DFT results

Hf$_3$ZnC$_2$ (space group P6$_3$/mmc)
functional: r2SCAN
optical dielectric constant (real part, 633 nm): -2.2
imaginary relative permittivity (2nk) at 633 nm: 13